Calculated properties

[PBE+D3(BJ)] Bi3Te2Se [P3m1], under biaxial strain of -2.4% in the (0001) plane: volume per atom = 31.4 Å³/atom